DFT results

r²SCAN+rVV10 run on In3SeCl7 [P3m1] finished: E_exf = 11.0 meV Å⁻², exfoliation energy per atom = 48 meV/atom, exfoliation energy from a more stable stacking = 11.3 meV Å⁻², vacuum level difference between the two sides of the monolayer = 0.08 eV, single-layer thickness (outermost atoms, center to center) = 3.13 Å
r²SCAN+rVV10 run on SrCa2Cu2 [Cmc21] finished: E_exf = 61.9 meV Å⁻², exfoliation energy per atom = 162 meV/atom, monolayer density of states at the Fermi level = 0.48 per eV per atom, single-layer work function Φ = 3.02 eV, single-layer thickness (outermost atoms, center to center) = 8.54 Å
r²SCAN+rVV10 run on BiScIn2S6 [P21/m] finished: E_exf = 60.5 meV Å⁻², exfoliation energy per atom = 148 meV/atom, exfoliation energy E_exf with the layer frozen at its bulk geometry = 95.1 meV Å⁻²
r²SCAN+rVV10 run on Ni2RhTe6 [P-31m] finished: E_exf = 34.3 meV Å⁻², exfoliation energy per atom = 150 meV/atom, exfoliation energy from a more stable stacking = 34.8 meV Å⁻², monolayer density of states at the Fermi level = 0.18 per eV per atom, single-layer work function Φ = 4.94 eV
r²SCAN+rVV10 run on HgInSBr [P3m1] finished: E_exf = 14.9 meV Å⁻², exfoliation energy per atom = 49 meV/atom, exfoliation energy from a more stable stacking = 15.2 meV Å⁻², vacuum level difference between the two sides of the monolayer = 0.53 eV
r²SCAN+rVV10 run on YCI [C2/m] finished: E_exf = 15.3 meV Å⁻², exfoliation energy per atom = 36 meV/atom, monolayer density of states at the Fermi level = 0.34 per eV per atom, single-layer work function Φ = 4.42 eV, single-layer thickness (outermost atoms, center to center) = 6.95 Å
r²SCAN+rVV10 run on C16H20CoMo6N6O22 [P-1] finished: E_exf = 38.8 meV Å⁻², exfoliation energy per atom = 42 meV/atom, monolayer ionization energy = 3.80 eV, monolayer EA = 2.57 eV
r²SCAN+rVV10 run on V2Te3Se [Pm] finished: E_exf = 23.7 meV Å⁻², exfoliation energy per atom = 92 meV/atom, monolayer density of states at the Fermi level = 0.34 per eV per atom, vacuum level difference between the two sides of the monolayer = 0.33 eV, monolayer total magnetic moment = 2.8 μB per formula unit
r²SCAN+rVV10 run on C6H4Cl2N2NiS [Pmma] finished: E_exf = 17.0 meV Å⁻², exfoliation energy per atom = 24 meV/atom, monolayer ionization energy = 5.21 eV, monolayer EA = 3.66 eV
r²SCAN+rVV10 run on ZnGeF4 [P-1] finished: E_exf = 21.9 meV Å⁻², exfoliation energy per atom = 47 meV/atom, exfoliation energy E_exf with the layer frozen at its bulk geometry = 26.5 meV Å⁻², monolayer ionization energy = 6.98 eV
r²SCAN+rVV10 run on Ba8Pt3Ag [R-3m] finished: E_exf = 31.5 meV Å⁻², exfoliation energy per atom = 194 meV/atom, monolayer density of states at the Fermi level = 0.86 per eV per atom, single-layer work function Φ = 2.62 eV, monolayer total magnetic moment = 0.96 μB per formula unit
r²SCAN+rVV10 run on Ti2IrSe6 [C2/m] finished: E_exf = 21.2 meV Å⁻², exfoliation energy per atom = 73 meV/atom, exfoliation energy from a more stable stacking = 21.6 meV Å⁻², monolayer density of states at the Fermi level = 0.26 per eV per atom, single-layer work function Φ = 5.50 eV